r²SCAN gives an O atom (neighbours Ga at 1.75 Å (which has 3 O), Ga at 1.90 Å (4 O), Zn at 1.96 Å (4 O); 2.95 Å from the defect) at an O vacancy (charge +2; the missing O was bonded to 2 In and 1 Ga; nearest metals In at 2.4 Å, Ga at 2.5 Å, In at 2.6 Å, Ga at 3.2 Å and In at 3.4 Å) in a-InGaZnO₄ at a low density of 5.24 g/cm³ (remark: not checked against measurements; a learned potential made the glass; without the cell's charged background, about 0.2 eV higher per unit of positive charge; with the core hole its sign may differ) an initial-state O 1s binding-energy shift (relative to its element's mean in the defect-free film) of 1.11 eV and an initial-state O 1s binding-energy shift (relative to the same atom without the defect) of 1.18 eV.